Simulation summary

Mg17AgAl11 [Cm]
functional: r2SCAN meta-GGA
density: 2.39 g/cm³
energy above competing phases: 1 meV/atom
cohesive energy: 2.50 eV/atom
states at Fermi level: 0.32 per eV per atom

SrY [P-3m1]
functional: r2SCAN meta-GGA
density: 3.48 g/cm³
energy above competing phases: 129 meV/atom
cohesive energy: 2.83 eV/atom
states at Fermi level: 0.80 per eV per atom

Hf5C4N [Immm]
functional: r2SCAN meta-GGA
density: 12.86 g/cm³
energy above competing phases: -2 meV/atom
cohesive energy: 8.01 eV/atom
states at Fermi level: 0.14 per eV per atom

Pd3S4 [R-3m]
functional: r2SCAN+rVV10
density: 6.13 g/cm³
energy above competing phases: 191 meV/atom
cohesive energy: 3.89 eV/atom
states at Fermi level: 0.34 per eV per atom

ZnGaPS [R3m]
functional: HSE06+D3
density: 4.13 g/cm³
energy above competing phases: 250 meV/atom

In2Te2Se [Cc]
functional: r2SCAN+rVV10
density: 5.59 g/cm³
energy above competing phases: 9 meV/atom
cohesive energy: 3.10 eV/atom

Sc2OsPb [Fm-3m]
functional: r2SCAN meta-GGA
density: 10.36 g/cm³
energy above competing phases: 235 meV/atom
cohesive energy: 5.04 eV/atom
states at Fermi level: 0.50 per eV per atom

scheelite-type LuAsO4
functional: r2SCAN meta-GGA
density: 7.76 g/cm³
energy above competing phases: 8 meV/atom
cohesive energy: 5.67 eV/atom

antiperovskite La3InC
functional: r2SCAN meta-GGA
density: 6.23 g/cm³
cohesive energy: 4.82 eV/atom
states at Fermi level: 0.55 per eV per atom

Ba3SiS5 [Pnma]
functional: r2SCAN+rVV10
density: 4.12 g/cm³
energy above competing phases: -18 meV/atom
cohesive energy: 5.04 eV/atom
expt.: density = 4.04 g/cm³ (X-ray diffraction)

Ru16C [P-3m1], treated as non-magnetic
functional: r2SCAN meta-GGA
density: 12.09 g/cm³
cohesive energy: 6.27 eV/atom
states at Fermi level: 0.795 per eV per atom

Ce5Si3 [I4/mcm]
functional: r2SCAN meta-GGA
density: 6.52 g/cm³
energy above competing phases: -23 meV/atom
cohesive energy: 4.87 eV/atom
states at Fermi level: 1.16 per eV per atom
expt.: density = 6.079 g/cm³ (X-ray)